According to binary-encounter-Bethe (BEB) theory on Hartree-Fock orbitals with an ωB97M-V threshold, gaseous Hf(SiCl3)(NMe2)3 (name: tris(dimethylamido)(trichlorosilyl)hafnium) (remark: not checked against measurements) has a total electron-impact ionization cross section at 10 eV of 0.616 Å², a total electron-impact ionization cross section at 12 eV of 1.94 Å², a total electron-impact ionization cross section at 15 eV of 5.50 Å², a total electron-impact ionization cross section at 20 eV of 13.9 Å², a total electron-impact ionization cross section at 30 eV of 26.3 Å² and a total electron-impact ionization cross section at 50 eV of 36.6 Å².
According to rev-vdW-DF2, Al(CH3CH(CH2)CH3)3 adsorbed on Al-terminated RuAl(100) precovered with 13.6 O per nm² (1.61 nm² of surface per periodic cell) (remark: the surface itself rearranges; the layer rearranges into a lower form than its reference; an adsorbed state may be short-lived; the search may have missed a lower arrangement of the layer; may include a further rebuilding of the surface) has a net Bader charge on the adsorbate of 0.30 e, a work function change on adsorption of 0.12 eV and a highest harmonic wavenumber of the adsorbate of 3014 cm-1.
According to r²SCAN, a Ga atom (bonded to 4 O; 2.87 Å from the defect) at interstitial H (charge -1; as H on metal; nearest metals Ga at 1.6 Å, Zn at 2.2 Å, Zn at 2.8 Å, Ga at 2.9 Å and Ga at 3.0 Å) in a-GaZnO (Ga:Zn = 5:1) (remark: such values missed their lab check; a learned potential made the glass; usually not the lowest form at this charge) has a quadrupole coupling C_Q of ⁷¹Ga of 25.1 MHz and a field-gradient asymmetry η of 0.22.
At the rev-vdW-DF2 level, the band of the C-H stretch of CH2 bonded to C and two Ru (the higher in wavenumber of 2 such; 2 modes per cell) at the reacting site after the step Et* → CH2=CH2* + H* (earlier: Et is adsorbed alone) on clean Ru(0001) surface (cell covering 1.0 square nanometres) (remark: such values missed their lab check in r2SCAN+rVV10; the product may have lower forms) shows a harmonic wavenumber (intensity-weighted mean) of 3036 cm-1.
According to ωB97M-V//r2SCAN+rVV10, the reaction Cu(NH3)* + NH3(g) → Cu(NH3)2* at a top Cu atom (originally bonded to 3 Br) on CuBr (110) surface (simulation cell with a 1.78 nm² cross-section parallel to the surface) (remark: not checked against measurements; a state is an ion pair, not a neutral adsorbed molecule; the whole slab distorted, so it may not be the real surface) has a reaction energy of the ligand's uptake of -0.53 eV.
According to HSE06, a vacancy of Al next to interstitial H in theta-Al2O3 (C2/m) (charge 0, spin 1, on the Al site with 4 O at a mean 1.77 Å, about C1 symmetry, nucleus: O with 4 Al at 1.80 to 2.03 Å, 2.64 Å from the atom with the most spin) has an isotropic ¹⁷O hyperfine coupling a of -3.35 MHz, an axial ¹⁷O hyperfine coupling b (A∥ = a + 2b) of -2.77 MHz, a quadrupole coupling eQVzz/h of ¹⁷O of -0.97 MHz, a field-gradient asymmetry η of 0.68, a net spin on the atom (in its Voronoi cell) of 0.029 electrons and a net s spin on the atom (in its PAW sphere) of 0.001 electrons.
According to LAK on r2SCAN geometries, an H atom (neighbours Zn at 1.59 Å (which has 3 O), Zn at 1.90 Å (3 O); nearest O at 2.57 and 2.81 Å) at an O vacancy holding one H (charge -1; as H on metal; the missing O was bonded to 1 Ga and 2 Zn; nearest metals Zn at 1.4 Å, Ga at 1.8 Å, Zn at 2.0 Å, Zn at 3.4 Å and In at 3.6 Å) in amorphous indium gallium zinc oxide with an atomic ratio of In:Ga:Zn = 1:1:4 (remark: such values missed their lab check, which had only other elements; a learned potential made the glass; it may ionize in a larger cell; metals trap two of the electrons, and in HSE06 such forms are almost never as stable as charge +1) has a quadrupole coupling C_Q of ²H of 0.062 MHz and a field-gradient asymmetry η of 0.28.
At the r²SCAN level, an O atom (bonded to 2 Ga and 2 Zn at 1.89 to 2.50 Å) in amorphous indium gallium zinc oxide with an atomic ratio of In:Ga:Zn = 1:3:6 (defect-free, melt-quenched sample 6) (remark: such values missed their lab check; a learned potential made the glass) shows a quadrupole coupling C_Q of ¹⁷O of -2.65 MHz and a field-gradient asymmetry η of 0.64.